First-principles data

TaReS3Te (P3m1, No. 156) / r2SCAN+rVV10 / density of states within about 0.2 eV of the Fermi level 0.731 states/eV per atom
ScGe2SbTe5 (P3m1) / HSE / calculated smallest direct gap 0.689 eV
Cu3Se2 (P-421m, No. 113), +2.25% equibiaxial strain in (001) / GGA-PBEsol / density of states within about 0.2 eV of the Fermi level 0.831 states/eV per atom / energy relative to the unstrained cell 3.750 meV/atom / mean in-plane stress, positive in tension 1.681 GPa
Al2TaNbO8 (Cm, No. 8), -0.75% equibiaxial strain in (001) / GGA-PBE / lattice constant a 12.17 Å / lattice constant b 3.773 Å / lattice constant c 6.550 Å / density 5.283 g/cm³ / mean distance to the nearest neighbour 1.868 Å / shortest distance from Al to its first shell of neighbours 1.838 Å
CrSeTe (P3m1, No. 156), sheared by +1.5% between the [0001] and [11-20] axes / GGA-PBEsol / density of states within about 0.2 eV of the Fermi level 0.521 states/eV per atom / mean Fermi velocity 4.369 10⁵ m/s / spin polarisation near the Fermi level 55.29 % / largest spin moment on one atom 2.460 μB
rutile titanium(IV) oxide (P42/mnm, No. 136), +0.5% equibiaxial strain in (001) / GFN1-xTB (tight binding) / energy relative to the unstrained cell 0.331 meV/atom / mean in-plane stress, positive in tension 1.135 GPa
MgZnSe2 (R-3m, No. 166) / DFT-LDA (remark: doubtful: the cell is unstable against strain in DFT) / bulk modulus 79 GPa
cubic lanthanum aluminium oxide (Pm-3m, No. 221), -0.5% equibiaxial strain in (001) / GGA-PBEsol (remark: doubtful) / hole mass (harmonic mean over directions) 0.895 m_e
Hg5Zn3SSe7 (R3m, No. 160) / Stillinger-Weber (force field) (remark: without LO-TO splitting) / highest zone-center phonon 342 cm-1
Pd5Co3Ni2 (Cmmm, No. 65) / GGA-PBE / density 10.31 g/cm³ / mean distance to the nearest neighbour 2.640 Å / lattice constant a 3.796 Å / lattice constant b 19.02 Å / lattice constant c 3.687 Å / mean distance from the Pd site to its 12 nearest neighbours 2.660 Å
Ba2TiRuO6 (P4/mmm) / MACE-MPA-0 (machine-learned potential) / volume 13.3 Å³/atom
GaAlAs2 (Cm, No. 8), -0.8% equibiaxial strain in (100) / PET-MAD-S 1.6 (machine-learned potential) / volume 22.6 Å³/atom